Calculations on a neutral vacancy on the iron sublattice (VFe) in Fe2Nb2Y in I4/mmm (25-atom cell) with r2SCAN+rVV10 (remark: doubtful) yield a N(E) within ~0.4 eV of EF of 0.801 states/eV per atom, a spin polarization near the Fermi level of -5.74 %, a net spin magnetic moment per cell of 1.399 μB and a largest local magnetic moment (spin contribution) of 3.126 μB.
With r2SCAN+rVV10, we obtain for a neutral Ni-on-Ti antisite in TiRh2Ni in P4/mmm (32-atom cell) a N(E) within ~0.4 eV of EF of 0.913 states/eV per atom, a spin polarization near the Fermi level of -2.68 %, a net spin magnetic moment per cell of 7.646 μB and a largest local magnetic moment (spin contribution) of 1.039 μB.
With LDA, we obtain for Ca2AsH(100) in P4/nmm (10.9 Å film) a CBM depth below vacuum of 2.23 eV.
With PET-OMat-S (machine-learned potential), we obtain for GaRuCrV(110) in F-43m (8.4 Å film) a surface energy per unit area of 2.03 J/m².